Task: estimate the HSE06 on r2SCAN+rVV10 geometries result for a freestanding Hf0.5Zr0.5O2 membrane with (001) faces and 2 cation layers, derived from the antipolar orthorhombic Pbca polymorph (bare slab with cations ordered in alternating Hf and Zr planes, Miller indices for a 10.0 × 5.2 × 5.1 Å cell) (remark: not checked against measurements; the film left that phase as it relaxed, and what it became depends on the search).
Answer: surface excess energy per unit area relative to the parent crystal, averaged over both sides 1.303 J/m^2, energy with respect to the bulk monoclinic (P21/c) phase 1123.3 meV per cation and absolute difference in E_vac between the top and bottom surfaces 0.70 eV

Task: estimate the RPBE//r2SCAN+rVV10 result for an inhibitor layer of octylphosphonic acid (bound by OctPO3H2 → PC8H18O3* + ½ H2) on bare Cu(111) (1.48 nm² cell) (remark: r2SCAN+rVV10 missed its lab check on layers' densities and losses).
Answer: mean reaction energy of the molecules added between 4 and 4.7 per nm² 0.54 eV, mean reaction energy of the molecules added between 4.7 and 5.4 per nm² 3.32 eV and mean reaction energy of the molecules added between 5.4 and 6.1 per nm² 6.69 eV

Task: estimate the r2SCAN ΔSCF on r2SCAN+rVV10 geometries result for an O atom (in CO; bonded to C) of reacted CO (inserted into a surface Si-Si bond) on fluorine-passivated Si(100)-2×1 surface with a single F on every dimer atom (adsorption density 0.85 nm⁻²) (remark: not checked against measurements; other products may be lower; less sure, as electrons probably drifted into a level that the hole pulls down).
Answer: O 1s BE shift (reference: O attached to C in CO vapor) -5.67 eV and final-state contribution to the O 1s core-level shift relative to O bonded to C in gas-phase CO -4.81 eV

Q: What does ωB97M-V/C-PCM//B3LYP-D4 give for the aqueous cleavage of the Si-O bond of Si(OH)-O at a corner of the prism Si6O9, on the edge between its two triangles, whose other corners bear H (a cluster model of SiO2) by HF with H3O⁺ (3 more waters included explicitly, 1 mol dm⁻³ etchant with its components already associated, proceeds associatively) (remark: this method missed its lab check)?
A: The free energy of the pre-reaction complex with respect to the isolated reactants at 25 °C is 39.3 kJ/mol, the ΔG_TS1 referenced to the separate reactants (Si–F bond making and H transfer, T = 25 °C) is 71.6 kJ/mol, the relative Gibbs energy of the intermediate adduct (25 °C, separated reactants taken as zero) is 64.9 kJ/mol, the G(TS2) − G(separated reactants) for Si–O bond breaking with H transfer at 25 °C is 75.4 kJ/mol and the relative free energy of the product complex (PC) at 25 °C, with the sum of the isolated reactants set to zero is 25.0 kJ/mol.

Q: What does rev-vdW-DF2 give for AlHI2* dissociation to AlI2* + H* on the Al3Sc(111) surface exposing both Al and Sc?
A: The aluminum-hydrogen distance in the activated complex (bond being broken) is 2.10 Å, the abs(ν_imag) at the TS, rigid slab is 411 cm-1, the transition-state net Bader charge of the adsorbate is -1.25 e and the zero-point energy correction to the forward activation energy is -0.07 eV.

Q: What does LAK on r2SCAN geometries give for an O atom (bonded to 2 Ga and 1 Zn; 3.21 Å from the defect) at interstitial H (charge -1; as H on metal; nearest metals Zn at 1.6 Å, Zn at 1.8 Å, In at 2.7 Å, Zn at 3.2 Å and Zn at 3.6 Å) in amorphous InGaZnO4 quenched at 270 K/ps (remark: such values missed their lab check; a learned potential made the glass; the structure isn't a minimum in HSE06; usually not the lowest form at this charge)?
A: The electric quadrupole coupling constant C_Q of the O-17 nucleus is 4.25 MHz.

Q: What does rev-vdW-DF2 give for the reaction Rh(CH2CHCH2)(CO)2(g) + 2 Al(CH3)2Cl(g) → RhAl(s) + Al(CH3)Cl2(g) + CH3CHCH2(g) + 3/2 C2H2(g) + 2 CO(g) + 5/2 H2(g) (remark: this method missed its lab check, putting depositions too far uphill)?
A: The electronic energy of reaction is 3.45 eV, the Gibbs free energy of reaction at 200 °C and 1 bar partial pressure of each gas is 0.03 eV, the Gibbs free energy of reaction at 300 °C and 1 bar partial pressure of each gas is -0.57 eV and the Gibbs free energy of reaction at 400 °C and 1 bar partial pressure of each gas is -1.16 eV.

Q: What does r2SCAN+rVV10 give for a t-HfO2 (101) slab in vacuum (P42/nmc, 5 cation layers) (indexing cell 3.6 × 3.6 × 5.2 Å, biaxial strain: -3%, adsorbates: none) (remark: not checked against measurements; the k-mesh can miss a band edge)?
A: The average bulk-based EA of the two surfaces is 2.51 eV.

Q: What does r2SCAN ΔSCF on r2SCAN+rVV10 geometries give for an O atom (bonded to O of the surface; accepting 2 H bonds from O) of adsorbed atomic O on hydroxylated (0001) surface of α-Al2O3 with a bridging OH density of 15.3 nm⁻² (adsorption density 0.73 nm⁻²) (remark: not checked against measurements)?
A: The O 1s binding-energy shift excluding final-state relaxation, relative to O coordinated to 2 H in gaseous H2O is -1.46 eV.

Task: estimate the r2SCAN with HSE06 band edges result for Al(i) in ferroelectric LN (using elemental reference phases for the atomic chemical potentials) (remark: a lower state may be missing; the guest may have taken a host atom's site; not checked against measurements).
Answer: formation energy for E_F in the middle of the band gap -5.74 eV and thermodynamically stable charge state at E_F = E_VBM + E_g/2 3 e

Q: What does LAK on r2SCAN geometries give for P63mc ZnO containing 1.2×10²¹ cm⁻³ of Ti_Zn substitutional defects (2.78% of Zn sites) (periodic dopants in charge state q = 0, undoped lattice parameters from r2SCAN, w/o SOC) (remark: not checked against measurements)?
A: The ratio of doped to pristine band group velocity at the Fermi level, with supercell folding corrected for is 0.94, the unfolded spectral weight at the Fermi level is 83 %, the contribution of titanium orbitals to the band on the Fermi surface (FS) is 9.9 % and the host band weight on the substitution site before doping (at the Fermi surface) is 1.2 %.

Task: estimate the r²SCAN result for Ge-site-doped SiGe (F-43m) with 3.7×10²⁰ Tl atoms per cm³ (1.56% of that sublattice) (ordered alloy phase, periodic dopants in the neutral charge state, undoped r2SCAN lattice vectors, spin-orbit effects omitted) (remark: not checked against measurements).
Answer: no. of itinerant holes per dopant atom 1

Q: What does DD-PBE0 on HSE06 geometries give for Zn(Si) in beta-silicon nitride (No. 176) (Q = -1, S = 1/2, point group ~Cs)?
A: The net unpaired spin on all nitrogen atoms combined is 0.98 electrons, the net unpaired spin on all silicon atoms combined is 0.01 electrons and the net unpaired spin on all zinc atoms combined is 0.01 electrons.

Task: estimate the optB88-vdW//rev-vdW-DF2 result for CH3CH(CH3)O* → CH3C(CH3)O* + H* on Mo(110) (remark: not checked against measurements).
Answer: Δ_rE for separately adsorbed species 0.09 eV

Q: What does PBEsol give for CaZrO3 perovskite ((001)-oriented film under 0% biaxial strain, Pnma phase, pseudocubic axes with a ≤ b, single domain, constant strain, T = 0 K) (remark: not checked against measurements)?
A: The static relative permittivity ε_r (lowest principal value) is 30.6, the middle eigenvalue of ε_static is 33.1 and the largest principal zero-frequency dielectric constant is 59.4.

Task: estimate the HSE06-D3(BJ)//r2SCAN+rVV10 result for the etch reaction ZnO(s) + 2 HCOOH(g) → Zn(HCOO)2(g) + H2O(g) of bulk ZnO (P63mc) (remark: only r2SCAN+rVV10 has a lab check's verdict).
Answer: ΔE_rxn per atom removed (overall reaction) 0.93 eV

Task: estimate the PBE0-D3(BJ)//ωB97X-D3(BJ) result for the gas-phase ion-pair formation e⁻ + SbMe2(SMe) → SbMe2⁺ + SMe⁻ + e⁻ (remark: not checked against measurements).
Answer: thermochemical threshold at 0 K 8.35 eV

Q: What does transition-state theory on rev-vdW-DF2//r2SCAN+rVV10 (no better than guessing on published processes) give for the initial uptake of MoCl5 after the inhibitor isopropanol (100 Pa; a layer with a one-molecule gap in each cell wherever it stays) on bare W(110) versus amorphous Si3N4 with 4.3 NH2 and 4.3 NH per nm² (precursor at 10 Pa) (remark: this method missed its lab check on sticking probabilities; first steps on ideal surfaces, not a film's selectivity; one patch of a glass that a learned potential made; the limits are for a further step that takes 1 s or no time; the slab has a lower form; this approach missed its lab check on selectivity; uptake on Si3N4 is rough; uptake on W(110) is rough)?
A: The lower bound on log10 of the ratio of uptake rates, W(110) to Si3N4, at 550 °C is 0.4 and the upper estimate of log10 of the uptake rate on W(110) relative to Si3N4 at 550 °C is 1.4.

Task: estimate the PBEsol ΔSCF on r2SCAN+rVV10 geometries result for a surface Ru atom (bonded to 9 Ru, and to N of the adsorbate; 0.1 Å above the adsorbate-free surface's top heavy atom; one of 3 alike) beside adsorbed atomic N on adsorbate-free Ru(0001) (adsorption density 0.99 nm⁻²).
Answer: binding energy of the Ru 3d5/2 photoemission line (zero at the Fermi level, calibrated using one measured line) 279.96 eV and Ru 3d5/2 relative binding energy (substrate line set to zero) -0.03 eV

Q: What does PBE0-D3(BJ)/SMD//B3LYP-D4 give for the aqueous cleavage of the Si-O bond of Si(OPO(OH)2)(OSiH3)2-OSiH3 (a cluster model of SiO2) by H3PO4 (extra explicit waters: 3, etchant: 1 M, mechanism: associative) (remark: this method missed its lab check)?
A: The maximum Gibbs energy rise from the reactants or any minimum to a later transition state at 25 °C is 48.7 kJ/mol and the lg(k/s⁻¹) per bond from Eyring theory at 25 °C and c(etchant) = 1 mol/L is 4.3.

Task: estimate the ωB97M-V without VV10//ωB97X-D3(BJ) result for gaseous InHI2 (name: hydridodiiodoindium) (remark: not checked against measurements).
Answer: mean static electronic polarisability 16.2 Å3

Task: estimate the r2SCAN+rVV10 result for the reaction O-H* + MoO2Br2 → O-MoO2Br* + HBr on TiN(111) with a full monolayer of O at the next-layer N lattice sites and 1/3 ML H bonded to O (A = 0.93 nm² per cell) (remark: a structure isn't fully relaxed).
Answer: length of the new Mo-O bond in the product 1.91 Å

Q: What does HSE06 on r2SCAN geometries give for an O atom (bonded to 4 In; 2.99 Å from the defect) at an O vacancy holding two H (charge +2; as one H on metal and a hydroxyl; the missing O was bonded to 2 In, 1 Ga and 1 Zn; nearest metals In at 2.1 Å, Zn at 2.2 Å, In at 2.2 Å, Ga at 2.4 Å and Ga at 3.7 Å) in a-InGaZnO (In:Ga:Zn = 10:1:1) (remark: such values missed their lab check; a learned potential made the glass)?
A: The electric quadrupole coupling constant C_Q of the O-17 nucleus is 1.92 MHz.

Q: What does RPBE//r2SCAN+rVV10 give for the reaction Cl(g) → Cl(surface) on initially clean Ni(111) after adsorption of 14.4 Cl atoms per nm² (surface area of 0.62 nm² per cell) (remark: r2SCAN+rVV10 missed its lab check; a rebuilt layer, which a real surface needn't reach; its electronic state is in doubt)?
A: The coverage-averaged reaction energy, 0 → this coverage is -2.15 eV.

Q: What does PBEsol give for SrTiO3 perovskite ((110) layer biaxially strained by 0%, R3c space group, pseudocubic a axis no longer than b) (remark: not checked against measurements; functionals disagree on how polar it is; its symmetry isn't settled; omits the quantum motion that keeps real SrTiO3 non-polar)?
A: The average Ti polar off-centering along a is 0.051 Å, the mean polar off-centring of titanium along the b axis is 0.051 Å and the site-averaged Ti polar displacement δ_c is 0.049 Å.

Task: estimate the ωB97M-V//ωB97X-D3(BJ) result for the loss of one W atom from W(PH3) to give PH3 in the gas phase (remark: not checked against measurements; includes a large, rough spin-orbit shift; a ground state's spin is unsure; the neutral has a lower form).
Answer: bond strength (BDE, 0 K) 0.97 eV

Task: estimate the LAK + Landauer transport result for the C11b MoSi2(110)/C11b MoSi2(110) interface containing 7.1 × 10¹⁴ F atoms/cm² (layers listed bottom to top, close-packed directions aligned) (remark: the same calculation in r2SCAN missed its lab check on sharp joins of pure metals; an idealized interface; sensitive to the cell, as the crystal has few channels; a lower structure may exist).
Answer: RA product 13.8 fΩ m², mean electron reflection probability 58.9 % and area-normalised Landauer conductance, G/A 0.04280 ×10¹⁵ S/m²

Task: estimate the r2SCAN+rVV10 result for the reaction 1/2 N2(g) → N(surface) on N-covered RuAl(110) at a coverage of 16.0 N atoms/nm², starting from the clean surface (surface area of 1.00 nm² per cell) (remark: this method missed its lab check; a rebuilt layer, which a real surface needn't reach; r2SCAN+rVV10's magnetism here may be an artefact).
Answer: coverage-averaged reaction energy, 0 → this coverage -0.54 eV and mean energy of reaction for raising the coverage from 12.0 per nm² to this value -0.43 eV

Task: estimate the RPBE result for interstitial B at the metastable form of the coincidence interface of Al-terminated θ-CuAl2(001) with Ta-terminated WC-type TaN(0001) (one solute atom per 1.08 nm², matched at 3:15 surface cells, rotated by 15°, TaN strained by 0.1% and -3.7%) (remark: not checked against measurements; an idealized interface, with no sites tried inside the TaN; the clean interface may be only metastable).
Answer: segregation energy at the most stable site, relative to an interstitial site in bulk CuAl2 (negative = favourable) -1.10 eV

Q: What does LC-ωPBE-D3(BJ)/SMD//B3LYP-D4 give for H2PO4⁻-induced splitting of Al(OH)2(H2O)-NHAl(OH)2(H2O) (AlN model cluster) at its Al–N bond under aqueous conditions (pathway with the entering group first bound to the metal, at 1 M etchant with 3 more explicit waters) (remark: this method missed its lab check; the metal has fewer neighbors than in many solids, so may react far more easily than its film; the metal may hold too few waters; ωB97M-V's barriers on metals are below measured ones; forms with a further bridge, which can be much lower, were left out)?
A: The maximum Gibbs energy rise from the reactants or any minimum to a later transition state at 25 °C is 49.4 kJ/mol and the lg(k/s⁻¹) per bond from Eyring theory at 25 °C and c(etchant) = 1 mol/L is 4.1.

Task: estimate the transition-state theory on r2SCAN-D4//PBE0-D3(BJ) result for the gas-phase reaction ZnHBr → Zn + HBr (remark: not checked against measurements; the program warned about an electronic state).
Answer: decadic logarithm of k∞ in s⁻¹ at a temperature of 200 °C -14.3, decadic logarithm of k∞ in s⁻¹ at a temperature of 300 °C -9.3 and decadic logarithm of k∞ in s⁻¹ at a temperature of 400 °C -5.8

Task: estimate the r2SCAN with HSE06 band edges result for Pt on Zr's site in monoclinic ZrO2 (P21/c).
Answer: zero-phonon line (ZPL) for electron capture at q = -1 2.72 eV, relaxation energy E_rel (electron capture, initial charge -1) 2.49 eV, mean phonon energy ħω for electron capture at q = -1 29 meV and classical CC-diagram barrier to nonradiative electron trapping by a defect of charge -1 0.01 eV